GaAlO3 (space group R-3) | an optimally tuned hybrid (PBE-based, with a spin-orbit correction) | theoretical excess of the least direct gap over the band gap, by the optimally tuned hybrid: 0.13 eV